Calculated properties

When a gain peak (mostly the O-H stretch of OH bonded to Hf and Si) in the infrared difference spectrum (after less before, reacting groups only, field normal to the surface, 20 cm-1 line width) of the step Hf-O-H* + Hf(NMe2)4 → Hf-O-Hf(NMe2)3* + HNMe2 (earlier: HfCl4 binds at O-H and loses Cl as HCl, then H2O replaces the grafted group's Cl with OH, releasing HCl (three times)) on α-cristobalite SiO2(101) with a single-silanol density of 4.9 nm⁻² (1.6 nm² cell) is calculated with r²SCAN+rVV10 (remark: not checked against measurements; the product may have lower forms), the integrated absorption intensity A gained per cell, as for one IR line of equal height is 17 km/mol.
When RhH(CO)4 + Zn(C2H5)2 → Rh(C2H5)(CO)4 + ZnH(C2H5) (gas-phase ligand exchange) is calculated with PW6B95-D3(BJ) on a saddle from the learned potential OrbMol-v2 (remark: not checked against measurements; DFT didn't confirm this saddle), the singlet TS electronic energy with respect to the isolated reactants is 201.5 kJ/mol.
When a Sn atom (bonded to 4 N) of intact adsorbed Sn(NMe2)4 on bare (100)-oriented germanium surface with asymmetric dimers in a primitive (2×2) pattern (coverage 0.78 per nm²) is calculated with r²SCAN ΔSCF on r²SCAN+rVV10 geometries (remark: not checked against measurements; at best metastable, as a reacted form is lower), the initial-state part of the Sn 3d5/2 shift (relative to Sn bonded to 4 N in gaseous Sn(NMe2)4) is 2.27 eV.
When the first transition state in the aqueous oxidation of the Si-H bond of Si(SiH3)(OH)2-H (a cluster model of silicon) by peracetic acid with HF (3 further explicit waters, etchant at 1 mol/L, its parts already together, multistep oxidation; at this point: Si-O forms and 3 H transfers) is calculated with ωB97M-V/SMD//B3LYP-D4, the Si(central)–H(leaving) Wiberg index is 0.87, the IAO net charge q(Si) of the central atom is 1.19 e, the intrinsic atomic orbital (IAO) charge of the departing hydrogen is -0.20 e and the Wiberg bond order of the Si–O bond being formed is 0.40.
When the mean spectrum of 8 random O atoms in amorphous gallium-zinc oxide (1:5 Ga:Zn) (defect-free, quenched sample 2, 1 eV broadening, energy scale calibrated to ZnO's measured peak) is calculated with r²SCAN with a full core hole (remark: such values missed their lab check; a learned potential made the glass), the O K-edge onset energy (σ = 0.25 Mb) is 532.11 eV, the O K-edge XAS centroid (528–548 eV) is 538.65 eV, the photon energy of the 1st of 2 absorption maxima at the oxygen K edge is 535.1 eV and the energy of the 2nd of 2 peaks in the O K-edge XANES is 537.1 eV.
When hafnium-site carbon (C_Hf) in CdI2-type HfS2 is calculated with r²SCAN+rVV10 with HSE06 band edges, the trap level Et − Ev (-2/0) is 1.53 eV and the trap depth Ec − Et (-2/0) is 0.33 eV.
When the gas-phase dissociation Hf(NMe2)3(OAc) → Hf(NMe2)2(OAc) + NMe2 is calculated with ωB97M-V//ωB97X-D3(BJ) (remark: not checked against measurements), the 0 K bond dissociation energy is 4.21 eV.
When an In-vacancy defect near the interface of pseudomorphically strained In0.5Ga0.5As on InP(001) (3.7 Å into the InP from interface 1, at a site bonded to 4 P) is calculated with hybrid DFT (HSE06) (remark: one site in one model; the defect moves or rebonds away from this site; this method missed its lab check), the Fermi contact coupling of 115In at the atom carrying the most spin, charge state 0 is 2682.0 MHz.
We ran HSE06 (partly with r²SCAN force constants) + T-matrix and Boltzmann transport on interstitial Zn in alpha-Ga2O3 in R-3c (charge +2, no free-carrier scattering, averaged over directions) (remark: the same calculation in r2SCAN missed its lab check on dopants that give free carriers; the defect's scattering is probably a little low) and found that its threshold defect concentration (10% decrease in lattice thermal conductivity κ_lat, 300 K) is 4.1e+19 cm⁻³ and its threshold defect concentration (50% decrease in lattice thermal conductivity κ_lat, 300 K) is 7.4e+20 cm⁻³.
When a free-standing 3.09 nm thick (101) film of Os2Al3 in I4/mmm (51 atomic layers, both faces Al-terminated and cut 0.59 Å above the next Al layer) is calculated with PBEsol on rescaled r²SCAN geometries (remark: not checked against measurements), the E − E_bulk per atom (0 K, μ of excess atoms set to that of metallic Al) is 0.104 eV/atom and the excess energy normalised by nominal surface area (T = 0 K, extra atoms referred to aluminum metal) is 1.89 J m⁻².
We ran r²SCAN+rVV10 on the reaction Si-H + H2S → Si-SH + H2 of one molecule with one Si-H bond in hydrogenated amorphous silicon carbide (a-SiC:H, 42 at.% H, Si40C44H60 cell) (at the bond with the lowest transition state found) (remark: barely checked against measurements; the glass is a bond-switching model; probably about 0.2 eV too low, to judge by coupled cluster on molecules) and found that its transition-state energy above the molecule's lowest state beside the bond is 1.48 eV.
When iridium hopping between interstitial positions in Ta in Im-3m is calculated with RPBE on r²SCAN geometries (remark: the same calculation in r2SCAN missed its lab check), the highest transition-state energy, with the substitutional dopant as the zero of energy is 4.46 eV.
We ran r²SCAN+rVV10 on Y-doped layered hexagonal AlN (33.3% of cation sites, layers held flat) (clamped to the wurtzite phase's (0001) plane at -1% biaxial strain, one quasi-random Al32Y16N48 cell) (remark: the same calculation in HSE06 missed its lab check) and found that its calculated E_gap (counting any defect levels) is 2.3 eV.
When gaseous V(SiH3)Cl3 (name: trichloro(silyl)vanadium) is calculated with binary-encounter-Bethe (BEB) theory on Hartree-Fock orbitals with an ωB97M-V threshold (remark: not checked against measurements), the rate coefficient for ionization by electron impact (Maxwell–Boltzmann distribution, k_BT_e = 2 eV) is 2.2e-16 m³/s and the rate coefficient for ionization by electron impact (Maxwell–Boltzmann distribution, k_BT_e = 3 eV) is 2.3e-15 m³/s.
When osmium hopping between interstitial positions in MoSi2 in I4/mmm is calculated with optB86b-vdW on r²SCAN geometries (remark: not checked against measurements), the Em in the (001) plane is 2.14 eV and the migration energy for three-dimensional diffusion is 2.57 eV.
We ran r²SCAN molecular dynamics on the recoil ejection of Cu from the surface of initially adsorbate-free Cu(111) slab with O added at an areal density of 1.5 nm⁻² (kick along the outward normal to the Cu atom, which has 9 Cu-Cu and 1 Cu-O bonds to the surface and lies 1.09 Å below the highest atom, 0.66 nm² cell at 0 K, one trajectory after a recoil of 6.243 eV) and found that its largest force drawing Cu back toward the surface is 1.89 eV/Å, its Cu rise at F_max is 2.08 Å, its emission angle with respect to the normal at the moment the copper escapes the surface is 41 degrees, its lateral kinetic energy of the Cu atom as it clears the surface is 0.14 eV, its instantaneous kinetic energy of the substrate atoms as the Cu breaks clear is 0.34 eV and its maximum atomic displacement in the slab as the Cu atom clears the surface is 1.05 Å.
When one H2O molecule in amorphous TiSi2O6 (at one cell's lowest site, centred 2.46 Å from the nearest atom of the undisturbed glass, closest contact H to O 2.10 Å, at rest) is calculated with r²SCAN+rVV10 (remark: a learned potential made the glass; bonds of the glass change), the harmonic wavenumber ν̃ of the 7th highest guest mode in a rigid glass matrix is 360 1/cm, the harmonic wavenumber ν̃ of the 8th highest guest mode in a rigid glass matrix is 210 1/cm and the harmonic wavenumber ν̃ of the 9th highest guest mode in a rigid glass matrix is 150 1/cm.
We ran LAK with a full core hole on r²SCAN geometries on an O atom (neighbours In at 2.12 Å (which has 6 O), In at 2.17 Å (6 O), In at 2.20 Å (5 O), In at 2.24 Å (7 O)) in amorphous In-Ga oxide (In:Ga = 3:1) (defect-free, quenched sample 6, 1 eV broadening, energy scale calibrated to ZnO's measured peak) (remark: such values missed their lab check; a learned potential made the glass) and found that its O K-edge onset energy (σ = 0.25 Mb) is 531.87 eV, its O K-edge XAS centroid (528–548 eV) is 538.34 eV, its photon energy of the 1st of 3 absorption maxima at the oxygen K edge is 533.7 eV, its energy of the 2nd of 3 peaks in the O K-edge XANES is 538.2 eV and its E_peak (O K-edge absorption, peak 3 of 3) is 540.0 eV.
We ran r²SCAN+rVV10 on rescaled rev-vdW-DF2 geometries on one rhodium atom incorporated on the tungsten sublattice of tetragonal WSi2 at 5.1 Å below the silicon-terminated (112) face (remark: the same calculation in rev-vdW-DF2 missed its lab check on pure metals) and found that its E_f(Rh_W) with respect to solid Rh and W is 0.14 eV.
We ran harmonic transition-state theory on optB88-vdW//rev-vdW-DF2 on the reaction NiCl2* + Si* → NiCl* + SiCl* on Ni/Si-terminated NiSi(010) (axes b < a < c) (remark: the same calculation in rev-vdW-DF2 missed its lab check on barriers; the barrier may be too low, as DFT didn't follow the whole path) and found that its log10 of the forward rate constant in s⁻¹ at 200 °C, per site at unit coverages is 10.0, its log10 of the forward rate constant in s⁻¹ at 300 °C, per site at unit coverages is 10.4, its log10 of the forward rate constant in s⁻¹ at 400 °C, per site at unit coverages is 10.8 and its log₁₀(k_−1/s⁻¹), reverse step, per site with θ = 1 for each reacting adsorbate, T = 300 °C is 5.0.
When interstitial hydrogen (H_i) in c-BN (net spin 1 μB at charge 0 and 0 μB at charge -1, in a metastable form at charge -1) is calculated with DFT (r2SCAN) (remark: such energies were too low in their lab check), the vertical photoionisation energy for electron release from charge state -1 is 1.39 eV and the vertical emission energy for radiative hole capture at charge state -1 is 3.61 eV.
When a Ga atom (bonded to 4 O; 3.66 Å from the defect) at an O vacancy (charge +2; the missing O was bonded to 2 Ga and 1 Zn; nearest metals Ga at 1.9 Å, Zn at 2.6 Å, Ga at 2.6 Å, Ga at 3.3 Å and Zn at 3.4 Å) in amorphous oxide with a metal composition of In:Ga:Zn = 1:3:2 is calculated with DFT (r2SCAN) (remark: not checked against measurements; a learned potential made the glass; without the cell's charged background, about 0.2 eV higher per unit of positive charge; with the core hole its sign may differ), the Ga 1s BE shift (initial state only) vs. mean Ga BE of the defect-free film is 0.30 eV and the initial-state ΔBE(Ga 1s) vs. the same atom without the defect is 0.08 eV.
When an Al atom (in C2H6Al; bonded to 2 C, and to O of the surface) of reacted AlMe3 (split into C2H7AlO (with OH from the slab, with no bond to the surface) and CH3 (on Si)) on OH/H-terminated Si0.5Ge0.5(100) (OH on Si and H on Ge of each dimer, alternating sides along the row) (coverage 0.82 per nm²) is calculated with r²SCAN on r²SCAN+rVV10 geometries (remark: one random arrangement of the alloy; other products may be lower), the ground-state partial charge on Al from Bader analysis is 2.31 e, the Bader atomic charge q(Al) in the core-hole final state, hole charge counted is 2.40 e and the Bader electron gain ΔN of the adsorbate in response to core ionization (overestimates the transferred charge) is 0.38.
When the antipolar Pbca phase of HfO2 with Sc substituted on 6.25% of the cation sites and 1.56% of the O sites vacant for charge compensation (clamped to the polar phase's (001) plane at +2% biaxial strain, in its own lowest orientation, one quasi-random Hf30Sc2O63 cell) is calculated with HSE06 on r²SCAN+rVV10 geometries (remark: not checked against measurements), the energy relative to the polar orthorhombic Pca2_1 film is -14.6 meV per formula unit.
When Cl on O's site in amorphous In-Ga-Zn oxide (In:Ga:Zn = 1:4:1) is calculated with DD-PBE0 (remark: a learned potential made the glass; not checked against measurements; the sites that gave a value needn't be typical), the intersite standard deviation of the energy change on filling the oxygen vacancy (per ½Cl2 consumed, vacant site charge 0, filled site charge +1, εF at the CBM) is 0.57 eV and the intersite standard deviation of the energy change on filling the oxygen vacancy (per ½Cl2 consumed, vacant site charge +2, filled site charge +1, εF at the CBM) is 0.68 eV.
We ran HISS on hydrogen interstitial (H_i) in amorphous In-Sn oxide with In:Sn = 5:1 (155-atom sample no. 2, Fermi level at the conduction band minimum, against ½H2) (remark: a learned potential made the glass; the activation energy is too high, to judge by measurements on In-Ga-Zn oxides) and found that its E_f + Em (lowest formation energy, long-range migration barrier), q = +1 is -0.11 eV.
We ran LC-ωPBE-D3(BJ)/SMD//B3LYP-D4 on HF-induced Si–C bond rupture in Si(OH)3-CH2Si(OH)3 (a molecular model of SiC or SiCO) in aqueous media (3 further explicit waters, etchant at 1 mol/L, associative path) (remark: this method missed its lab check; the change with temperature is unreliable) and found that its log10 of the Eyring rate constant per bond (s⁻¹) at 80 °C and 1 M etchant is -12.6.
When a silicon–titanium defect pair (Si_Al–Ti_Al) in AlN (charge 0, spin 1, about C1 symmetry, nucleus: Al with 4 N at 1.83 to 1.97 Å, 3.14 Å from the atom with the most spin) is calculated with DD-PBE0 on HSE06 geometries, the aluminum-27 nuclear quadrupole coupling eQV_zz/h is 6.29 MHz and the ∫(ρ↑ − ρ↓) dV over the atom's Voronoi cell is 0.006 electrons.
When Hf (single atom) / free-standing pristine 1L 1T-SnS2 is calculated with HSE06+rVV10 on r²SCAN+rVV10 geometries (remark: the same calculation in r2SCAN+rVV10 missed its lab check; may not be converged; a lower state that displaces an atom of the sheet isn't counted), the E_bind at the most favourable binding site, free-atom reference, positive when bound is 6.35 eV.
We ran r²SCAN+rVV10 on the ligand transfer F* + HI → I* + HF, which hands I to a top Hf atom (originally bonded to 5 F and 1 O) on a-HfO2 with an areal fluorine density of 6.7×10¹⁴ cm⁻² (1.19 nm² cell) (remark: one patch of a glass that a learned potential made; the surface is metastable, as it has a lower form) and found that its I-Hf distance after reaction between the atoms meant to be bonded is 3.51 Å.
We ran hybrid DFT (HSE06) on O_i close to the Ge(001)–HfO2 boundary (0.5 Å into the Ge from interface 1, the upper (001) face of Ge against HfO2, bonded to 2 Ge at charge +2, bonded to 1 Ge + 1 Hf at charge -2) (remark: one site in one model; the defect moves or rebonds away from this site; its depth differs with its charge; this method missed its lab check) and found that its Fermi contact coupling of 73Ge at the atom carrying the most spin, charge state -1 is -138.6 MHz.
When cyclo[C(CCH2)CHCHCHCH] adsorbed on Co/Si-terminated CoSi2(110) is calculated with RPBE//rev-vdW-DF2 (remark: the same calculation in rev-vdW-DF2 missed its lab check on binding energies), the adsorption free energy in the harmonic approximation at 200 °C and 10 Pa is 0.32 eV, the adsorption free energy in the harmonic approximation at 300 °C and 10 Pa is 0.65 eV and the adsorption free energy in the harmonic approximation at 400 °C and 10 Pa is 0.97 eV.